First-principles data

O-site Cl dopant in amorphous InGaZnO (In/Ga/Zn = 4/1/1); DD-PBE0 (remark: a learned potential made the glass; not checked against measurements; the sites that gave a value needn't be typical); intersite standard deviation of the energy change on filling the oxygen vacancy (per ½Cl2 consumed, vacant site charge +2, filled site charge +1, ε_F at the CBM) 0.59 eV